* sinoite (Si2ON2), point defect Ti_i: r2SCAN with HSE06 band edges (remark: a lower state may be missing; less sure for a partly filled d or f shell; an unsure finite-size correction; the host's gap may be too narrow) ε(3+/2+) − E_v 0.99 eV, E_c − ε(3+/2+) 5.63 eV, ε(2+/+) − E_v 3.66 eV, E_c − ε(2+/+) 2.96 eV
* Si0.5Ge0.5(100), with OH on each dimer's Si and H on its Ge, on alternate sides of the row, recoil ejection of GeH from the surface, kick along the outward normal to the group GeH as a whole, which has 1 Ge-Ge and 2 Ge-Si bonds to the surface and whose Ge lies 2.12 Å below the highest atom, 1.22 nm² cell at 0 K, one trajectory after a recoil of 8.166 eV: r2SCAN molecular dynamics atomic-sphere magnetic moment of the GeH group at t = 11.8 fs 0.00 μB, atomic-sphere magnetic moment of the GeH group at t = 23.8 fs 0.00 μB, atomic-sphere magnetic moment of the GeH group at t = 38.8 fs 0.00 μB, atomic-sphere magnetic moment of the GeH group at t = 57.32 fs 0.00 μB, atomic-sphere magnetic moment of the GeH group at t = 82.86 fs 0.58 μB, atomic-sphere magnetic moment of the GeH group at t = 112.17 fs 0.68 μB
* a-InGaO (In:Ga = 1:2), O atom (bonded to 1 In and 2 Ga; 3.17 Å from the defect) at an O vacancy holding two H (charge +2; as one H on metal and a hydroxyl; the missing O was bonded to 1 In and 2 Ga; nearest metals Ga at 1.8 Å, In at 2.1 Å, Ga at 2.2 Å, In at 3.3 Å and Ga at 3.6 Å): LAK on r2SCAN geometries (remark: such values missed their lab check; a learned potential made the glass; the structure isn't a minimum in HSE06) ¹⁷O NMR quadrupolar coupling parameter C_Q -5.21 MHz
* hydroxylated (001) surface of anatase TiO2 with 4.7 terminal OH groups per nm², surface O atom (bonded to H and Ti, and to Ti of the adsorbate; donating an H bond to O; 0.1 Å below the adsorbate-free surface's top heavy atom) beside the adsorbed product of the step O-H* + Ti(OiPr)4 → O-Ti(OiPr)3* + iPrOH, adsorbed at an areal density of 0.78/nm²: r2SCAN on r2SCAN+rVV10 geometries (remark: the real surface's full reconstruction is left out; the product may have lower forms) Bader atomic charge q(O) in the electronic ground state -1.26 e, Bader charge on O in the core-hole state, including the charge of the hole -0.84 e
* OH-terminated α-cristobalite SiO2(101) bearing 4.9 single Si–OH groups per square nanometer, O atom (in C2H8NOSi; bonded to H and Si; accepting an H bond from O, donating an H bond to O) of the adsorbed product of the step O-SiH(NMe2)2* + H2O → O-SiH(NMe2)(OH)* + HNMe2 (earlier: SiH(NMe2)3 binds at O-H and loses NMe2 as HNMe2), adsorbed at an areal density of 0.61/nm²: r2SCAN on r2SCAN+rVV10 geometries (remark: the product may have lower forms) Bader atomic charge q(O) in the electronic ground state -1.47 e, Bader charge on O in the core-hole state, including the charge of the hole -0.86 e, screening electrons gained by the adsorbate with the core hole (Bader count, which overstates charge transfer) 0.12
* exchange reaction VOCl3(g) + Zn(C2H5)2(g) → VO(C2H5)Cl2(g) + Zn(C2H5)Cl(g): ωB97M-V//ωB97X-D3(BJ) (remark: not checked against measurements) ΔH‡(298 K) relative to separated reactants on the singlet surface 14.1 kJ/mol
* gaseous FeCpCl(CO), name: carbonylchloro(cyclopentadienyl)iron: ωB97X-D3(BJ) (remark: a ground state's spin is unsure) minimum Fe–C distance between central atom and ligand 1.837 Å, maximum centre-to-ligand Fe–C distance 2.196 Å, distance between the iron and chlorine atoms 2.184 Å, C–Fe–Cl interatomic angle 94 °, C–Fe–Cp bond angle 133 °, Cl–Fe–Cp bond angle 133 °
* single Al atom on defective monolayer h-BN (free-standing, single B vacancy), adsorption configuration, supercell of 71 atoms excluding the adatom: HSE06+rVV10 on r2SCAN+rVV10 geometries HOMO energy relative to the vacuum level on the atom's side -6.40 eV, E_LUMO vs. vacuum level on the side with the atom -1.39 eV
* F⁻-assisted hydrolysis of the Si–Si bond in the silicon cluster model Si(SiH3)2(OH)-SiH3 in aqueous solution, with 3 extra water molecules treated explicitly, 1 mol L⁻¹ etchant, direct pathway involving no adduct: ωB97M-V/SMD//B3LYP-D4 (remark: this method missed its lab check) electronic energy of the pre-reaction complex with respect to the separated reactants -48.3 kJ/mol, electronic energy of the first transition state relative to the separated reactants (Si-O forms, Si-Si breaks and H transfer) 26.5 kJ/mol, relative electronic energy of the bond-cleaved intermediate with a new group on the central atom (separated reactants as zero) 6.3 kJ/mol, electronic energy of the second saddle point (H transfer) relative to the separated-reactant asymptote 22.0 kJ/mol, ΔE_elec of the product complex vs. separated reactants -124.0 kJ/mol
* O dangling bond (backed by one Si) near the interface of SiO2 on Si0.75Ge0.25(001) strained to Si, 5.3 Å into the amorphous SiO2 from interface 1, total charge 0, reaction: O-H + H′2 → O-H′ + HH′: HISS (remark: one path at one site in one model; the products have a lower arrangement; the same calculation in HSE06 missed its lab check) ΔE of the final state (reference: passivated site alone at q = 0 and free H2) 0.05 eV
* RuAl (Pm-3m), free-standing 0.98 nm diameter [110] nanowire, 24-atom Al12Ru12 repeat unit: DFT (r2SCAN) fraction of bulk bonds broken in the ideal cut (bond cutoff 3.1 Å) 27 %, undercoordinated atom fraction (as cut, before relaxation) 75 %
* gaseous Si(SiH3)F, name: fluoro(silyl)silicon: ωB97X-D3(BJ) zero-point energy 0.727 eV, smallest harmonic wavenumber 48 cm-1, max. harmonic vib. freq. 2229 cm-1
* Ce-doped monoclinic Hf0.5Zr0.5O2 (P21/c) with 6.25% of cation sites substituted, polar-phase (111) in-plane lattice, ε_∥ = +3%, this phase in its lowest-energy epitaxial orientation, single quasirandom Hf15Zr15Ce2O64 supercell: HSE06 on r2SCAN+rVV10 geometries (remark: not checked against measurements) calculated bandgap (counting any defect levels) 4.18 eV
* polar orthorhombic (Pca21) HfO2 with C on 6.25% of the cation sites, stress-free, one Hf30C2O64 SQS, monodomain, 1 = long axis, 3 = polarization direction with fluorite as the nonpolar reference: hybrid DFT (HSE06) (remark: not checked against measurements) piezoelectric charge constant d33 -0.1 pm/V, piezoelectric charge constant d31 -4.2 pm/V, piezoelectric charge constant d32 -1.7 pm/V, piezoelectric charge constant d15 -4.1 pm/V, piezoelectric charge constant d24 4.8 pm/V, thin-film piezoelectric coefficient d33,f along c, substrate-clamped -1.74 pm/V
* fcc Al(111) with one adsorbed Al atom per cell, 111 Å² surface cell: r2SCAN + Boltzmann transport (remark: this method missed its lab check) surface diffuseness 1 − p (0 = fully specular) 0.550, Δρ·d per surface, thick-film limit 5.21 μΩ cm nm, diffuse scattering cross section per defect 8.2 Å², defect-induced increase in the resistivity-thickness product, scaled to a defect density of 1 nm⁻² 0.77 μΩ cm nm
* a-GaZnO (Ga:Zn = 1:5), H atom (of a hydroxyl; nearest O at 0.980 and 2.10 Å; its O has Zn at 1.97 Å (which has 4 O), Zn at 2.05 Å (4 O), Zn at 2.06 Å (4 O)) at interstitial H (charge -1; as a hydroxyl; nearest metals Zn at 2.5 Å, Zn at 2.6 Å, Zn at 2.7 Å, Zn at 3.0 Å and Zn at 3.0 Å): HSE06 on r2SCAN geometries (remark: such values missed their lab check, which had only other elements; a learned potential made the glass; it may ionize in a larger cell; metals trap two of the electrons, and in HSE06 such forms are almost never as stable as charge +1) ²H NMR quadrupolar coupling parameter C_Q 0.255 MHz, EFG asymmetry parameter η 0.02
* gaseous WO2H2, name: dihydridodioxotungsten: PBE0-D3(BJ)//ωB97X-D3(BJ) (remark: not checked against measurements) vertical IE 11.68 eV, IP_ad 11.61 eV, vertical electron affinity (VEA) 1.63 eV, electron affinity (adiabatic) 1.97 eV, VDE (anion) 2.59 eV
* Ti(cyclo[CCHCHCHCHCH])* dissociation on N/Ti-terminated TiN(100) (yielding Ti* + cyclo[CCHCHCHCHCH]*): optB88-vdW//rev-vdW-DF2 (remark: the same calculation in rev-vdW-DF2 missed its lab check; no saddle was found on the path; the top lies below the separated reactants or products) proposed-path barrier height above the adsorbed initial state 1.60 eV
* amorphous Si3N4 with 4.3 NH2 and 4.3 NH per nm², reaction [C2F3O2]* + Ru(tmm)(CO)3 → [C2F3O2]Ru(tmm)(CO)2* + CO (Ru(tmm)(CO)3 = tricarbonyl(trimethylenemethane)ruthenium) at a full inhibitor layer of CF3COOH (bound by CF3COOH + NH2* → C2O2F3* + NH3; 3.4 per nm²), less one molecule per cell,, 1.16 nm² cell, gas at 10 Pa: transition-state theory on HSE06-D3(BJ)//r2SCAN+rVV10 (remark: not checked against measurements; an unconfirmed saddle; its edge-sharing tetrahedra may be unusually reactive; one patch of a glass that a learned potential made; the slab has a lower form; with estimated vibrations) log10 of the rate constant from the adsorbed state in s⁻¹ at 250 °C -4.3
* amorphous InGaZnO4 cooled from the melt at 3 K/ps, In atom (bonded to 6 O at 2.12 to 2.49 Å), quenched, defect-free, sample ID 1: DFT (r2SCAN) (remark: such values missed their lab check, which had only other elements; a learned potential made the glass) C_Q(¹¹⁵In) -193 MHz, EFG asymmetry parameter η 0.89
* amorphous indium gallium zinc oxide with an atomic ratio of In:Ga:Zn = 5:1:3, In atom (neighbours O at 2.11, 2.13, 2.15, 2.29, 2.31 and 2.36 Å; nearest metal Ga at 3.02 Å; 2.77 Å from the defect) at interstitial H (charge +1; as a hydroxyl; nearest metals Zn at 2.4 Å, In at 2.7 Å, Ga at 2.8 Å, In at 2.8 Å and Zn at 3.0 Å): HSE06 on r2SCAN geometries (remark: such values missed their lab check, which had only other elements; a learned potential made the glass) C_Q(¹¹⁵In) 139 MHz, EFG asymmetry parameter η 0.56
* 4H-SiC (P6_3mc), point defect Se_C, at a hexagonal (h) C lattice site, total spin moment 0 μB in the +2 charge state and 1 μB in the +1 charge state: HISS (remark: from an extrapolated curve; such values missed their lab check) structural relaxation energy of the q = +1 state from the atomic positions of the q = +2 state 0.43 eV, Huang–Rhys factor in charge state +1, starting from the geometry of charge state +2 8.4
* Cl on As's site in free-standing monolayer arsenene (buckled honeycomb): dielectric-dependent range-separated hybrid r2SCAN (remark: the same atoms are lower as another defect; such values missed their lab check) ε(0/-) − E_v 2.17 eV, E_c − ε(0/-) 0.92 eV, position of the 0/-1 defect transition level relative to E_vac -4.13 eV
* a-Al2O3 with a surface OH coverage of 7.2 per nm², CF3C2H4SH adsorbed, 1.11 nm² supercell: transition-state theory on r2SCAN+rVV10 (remark: not checked against measurements; one patch of a glass that a learned potential made; the slab has a lower form) Arrhenius activation energy of molecular desorption at 250 °C 0.87 eV, log10 A (s⁻¹), molecular desorption, 250 °C 18.0, base-10 logarithm of the rate constant for desorption of the intact molecule in s⁻¹ at 150 °C 7.7, base-10 logarithm of the rate constant for desorption of the intact molecule in s⁻¹ at 250 °C 9.7, base-10 logarithm of the rate constant for desorption of the intact molecule in s⁻¹ at 350 °C 11.0, base-10 logarithm of the rate constant for desorption of the intact molecule in s⁻¹ at 450 °C 11.9